AM05 gives NaBi₂TaO₆ in R3 (+3% isotropic strain within the (10-10) plane) a volume of 15.0 Å³/atom. PET-OMat-S (machine-learned potential) predicts that Zr2GaC in P63/mmc has an elastic Debye temperature of 424.8 K.